Mn1 Rh3 (Cmmm) by r2SCAN with spin–orbit coupling → magnetocrystalline anisotropy constant 0.081 MJ/m³, magnetocrystalline energy 0.028 meV per magnetic atom
Ag1 Br6 Cl2 Pb3 (C2/m) by DFT (r2SCAN) → θ_CW 15 K